According to PBEsol, a (100)-oriented slab of NbWGe$_{2}$Si$_{2}$ (about 12 Å thick (on the ordered crystal's own axes), with V for the outermost Ge) has a mean density of states in a window of roughly ±0.2 eV centred on E$_{F}$ of 0.665 states/eV per atom.
According to PBE, a (11-20) slab of PtNi$_{2}$Si$_{6}$ in P-3m1 (7.9 Å film) has a mean density of states in a window of roughly ±0.2 eV centred on E$_{F}$ of 0.263 states/eV per atom.
According to r2SCAN, the (110) surface of TiTaSi4 in F222 (6.2 Å film) has a mean density of states in a window of roughly ±0.2 eV centred on E$_{F}$ of 0.575 states/eV per atom.
According to PBEsol, a (11-20) slab of TiNbC in P3m1 (6.1 Å film) has a mean density of states in a window of roughly ±0.2 eV centred on E$_{F}$ of 0.848 states/eV per atom.
At the PBE level, the (110) surface of Mo5As4 in I4/m (20.5 Å film) shows a mean density of states in a window of roughly ±0.2 eV centred on E$_{F}$ of 0.554 states/eV per atom.
According to r2SCAN+rVV10, Ni$_{2}$PI in Pmn2$_{1}$ has a mean density of states in a window of roughly ±0.2 eV centred on E$_{F}$ of 0.539 states/eV per atom.
At the PBE+D3(BJ) level, a (010) slab of orthorhombic CuSe$_{2}$ (15.3 Å film) shows a mean density of states in a window of roughly ±0.2 eV centred on E$_{F}$ of 0.528 states/eV per atom.
At the vdW-DF-cx level, a (010) slab of W$_{3}$MoSi$_{8}$ in Cmmm (11.8 Å film) shows a mean density of states in a window of roughly ±0.2 eV centred on E$_{F}$ of 0.463 states/eV per atom.